DFT results

[BLYP] RhCuTe4 (P2/m): D(E) averaged from about 0.2 eV below to about 0.2 eV above E_F = 0.360 states/eV per atom
[PET-OMat-S (machine-learned potential)] Ge1 Hf1 Y1 (P4/nmm): cell volume per atom = 23 Å3/atom
[PBEsol+SOC] F6 Ir1 Na1 (R-3): magnetization M = 0.1 Bohr magnetons per atom
[r2SCANh] Ga2 In3 P4 Sb1 (Cm): computed electronic band gap = 1.3 eV